Simulation summary

hawleyite (CdS), at 6 GPa by GW (G0W0 from PBE) → calculated smallest direct gap 2.357 eV; vs experiment: CdS (sphalerite, F-43m) at ambient pressure: band gap 2.42 eV (298 K)